First-principles data

* TiMoSn4 (I4/mcm): DFT (r2SCAN) bulk modulus B 105 GPa
* Pd2AgGa6 (C2/m): DFT (r2SCAN) bulk modulus B 81 GPa
* Sr2LaGaO5 (Fmmm): DFT (r2SCAN) bulk modulus B 107 GPa
* SrMg4Sn3 (P4/mmm): DFT (r2SCAN) bulk modulus B 44 GPa